Calculated properties

* clean NiSi(010) surface (indexed in Pnma with b as the shortest axis), surface Ni atom (bonded to 4 Si, and to Mo of the adsorbate; 0.1 Å below the adsorbate-free surface's top heavy atom) beside reacted MoF6 (split into F4Mo (on Ni and Si) and 2 × F (on Si)), θ = 0.89 nm⁻²: r2SCAN ΔSCF on r2SCAN+rVV10 geometries (remark: its lab check passed, but had no case like this; the thin slab distorts; the surface is metastable, as it has a lower form; other products may be lower) Ni 2p3/2 relative binding energy (substrate line set to zero) -0.85 eV, initial-state component of the Ni 2p3/2 binding energy shift with respect to the substrate line -0.79 eV, final-state relaxation term in BE(Ni 2p3/2) − BE(substrate Ni 2p3/2) -0.06 eV